First-principles data

| Compound | Space group | Case | Theory | Remark | net magnetic moment μ [μ_B/atom] |
|---|---|---|---|---|---|
| tetragonal TiCo5Ge4 | P4/mmm | - | PBEsol | - | 0.28 |
| Sc5CoGa4 | P4/mmm | -3% biaxial strain in the (001) plane, other dimensions held | LDA (VWN) | - | 0.05 |
| ferberite (FeWO4) | P2/c | +1.5% biaxial strain in the (001) plane | r2SCAN | - | 0.67 |
| tetragonal RbKCu2F6 | I422 | at p = 4 GPa | MS0 | doubtful | 0.00 |
| cubic GdAg2In | Pm-3m | - | PBEsol | - | 1.83 |
| W2FeB2 | P4/mbm | +1% uniaxial strain along [001] | PBEsol+SOC | - | 0.33 |
| hexagonal FeCd2Al3Ga3 | P-62m | - | LDA | - | 0.03 |
| MgCo6GaC2 | Fm-3m | - | r2SCAN | - | 0.52 |
| trigonal Mn2MoS2Se4 | P3m1 | - | LDA | - | 0.23 |
| tetragonal RuCo4 | I4/m | - | r2SCAN | - | 1.69 |
| Ti2Cu3Ni | Cmmm | on the lattice of Ti2Cu3Al | PBEsol | - | 0.23 |
| trigonal CrPtF6 | P-31c | - | r²SCAN+rVV10 | - | 0.50 |
| BaCo4InO7 | F-43m | - | PBEsol | - | 1.00 |
| Cr2Ru3Rh3Zn4 | Pmmm | - | r2SCAN | doubtful | 0.37 |
| tetragonal MgScTi4Co6 | I4/mmm | - | PBEsol | - | 0.20 |
| Bi2FeAlO6 | P4/mmm | - | HSE06 | - | 0.50 |
| tetragonal Fe2WCSn | P4/mmm | (001) in-plane biaxial strain of -2% | HSE06 | - | 0.80 |
| tetragonal gadolinium vanadate | I4_1/amd | +1% uniaxial strain parallel to [110] | PBEsol | - | 1.17 |
| rhombohedral Co5In2Ni | R3m | - | WC | - | 1.03 |
| monoclinic La4VP2Se | P2/m | - | r2SCAN | not the ground state | 0.53 |
| orthorhombic YPtMn | Pmma | - | PBEsol | not the ground state | 0.54 |
| rhombohedral LiLu2FeO6 | R-3 | ↑↑↓ spin order | r²SCANh | - | 0.10 |
| tetragonal Gd2AgZn | P4/mmm | (001) in-plane biaxial strain of +1% | PBEsol+U | - | 3.73 |
| EuSrTi2O6 | I-42m | at 4 GPa | PBEsol+SOC | - | 0.67 |